Simulation summary

* Cr1 Se1 Te1 in P3m1, free-standing 2D crystal, 1 layer: rev-vdW-DF2 (remark: doubtful) E_vac − EF 5.19 eV
* copper diphosphide in P21/c, (001)-oriented surface, 3.5 Å film: GGA-PBE E_vac − EF 4.95 eV